According to PET-OMat-S (machine-learned potential), Hf replacing Y (14-fold site) in Rh5Y4Mg [P4/mmm] (site fraction 1/16) has a substitution energy E_sub of -0.35 eV. According to DFT (r2SCAN), W replacing Ta (site 1 of 5) in Nb5Ta5C2N3 [P3m1] (20% W doping) has a cell length a of 3.111 Å, a lattice parameter c of 24.25 Å, a ⟨d⟩ from the doped site to its 3 NNs of 2.134 Å and a volumetric strain based on volume per atom of -1.051 %.